Q: What does r2SCAN+D3(BJ) give for Zr₂TiS₃Se₃ (R3)?
A: The E_form is -1.61 eV/atom.

Task: estimate the PET-OMat-S (machine-learned potential) result for Na₂SiSTe₂ (I4mm).
Answer: lowest zone-center optical phonon frequency (negative if imaginary) 10.97 cm^-1